Simulation summary

According to r2SCAN, K2ZnSb(SH)S3 (P-1) has a modulus of rigidity of 12.5 GPa, an elastic modulus (E) of 31.5 GPa, a Poisson's ratio σ of 0.26, a density ρ of 2.94 g/cm^3, a K of 21.7 GPa and a universal anisotropy index A^U of 0.56.

According to r2SCAN, Sr$_2$RhSn$_2$ (C2/m, monoclinic) has a modulus of rigidity of 20.9 GPa, an elastic modulus (E) of 54.8 GPa, a Poisson's ratio σ of 0.31, a density ρ of 5.96 g/cm^3, a K of 47.8 GPa and a universal anisotropy index A^U of 0.55.